Crystal; Space group; System; Functional; Remark; net μ_spin per cell [μ_B]; Largest atomic spin magnetic moment [μ_B]
magnesite (MgCO3); R-3c; neutral Mg vacancy, 40-atom cell; r2SCAN meta-GGA; -; 2; 0.158
BiSbS3; Cm; cadmium replacing bismuth (CdBi) (3-fold site), 1/6 substitution; DFT-LDA; doubtful; 0.000; 0.000
rutile titanium(IV) oxide; P42/mnm; neutral titanium vacancy (VTi), 24-atom supercell; GGA-PBEsol; doubtful: the moment doesn't fit the electron count, so bands are partly filled on this k-mesh; 3.769; 0.641
Ga3AlN4; Amm2; neutral N vacancy (next to 4 Ga), 32-atom cell; GGA-PBEsol; doubtful; 0.160; 0.013
carborundum (SiC); C2/m; nitrogen replacing carbon (NC), 1/14 substitution; PBE+D4; doubtful; 0.270; 0.051
HfSn3S8; P1; neutral Sn vacancy (site 2 of 3), 24-atom cell; r2SCAN+rVV10; -; 0.000; 0.000
elemental silicon (Si); C2/m; neutral vacancy (VSi) (site 2 of 4), 48-atom supercell; r2SCAN meta-GGA; doubtful: the moment doesn't fit the electron count, so bands are partly filled on this k-mesh; 0.750; 0.228
HgBrI; P-4m2; tellurium replacing bromine (TeBr), with 12.5% tellurium; DFT-LDA; doubtful: the moment doesn't fit the electron count, so bands are partly filled on this k-mesh; 0.622; 0.181
zinc-blende AlAs; F-43m; Si substituting for As, 1 in 27; revPBE; doubtful; 0.126; 0.014
zinc-blende GaN; F-43m; Fe substituting for Ga, 1 in 16; GGA-PBE; -; 5; 3.842
YScTa2O8; P2; fluorine replacing oxygen (FO) (next to 2 Ta and 1 Y), with 6.25% fluorine; GGA-PBE; -; 1; 0.167
InAlP2; P-4m2; Ge substituting for Al, 1 in 8; WC; doubtful; 0.176; 0.032
InGaAl2N4; I-4; neutral gallium vacancy (VGa), 40-atom supercell; PBE+D3(BJ); -; 3; 0.702
InGaO3; R3c; zinc replacing gallium (ZnGa), with 25% zinc; WC; -; 1; 0.101
Ge3Si3N8; C2; aluminum replacing silicon (AlSi) (site 1 of 2), 1/6 substitution; GGA-PBEsol; -; 1; 0.116
rhombohedral Al4C3; R-3m; N substituting for C (4-fold site), under -1.5% of biaxial strain in the (0001) plane, 1 in 12; r2SCAN meta-GGA; doubtful; 0.125; 0.006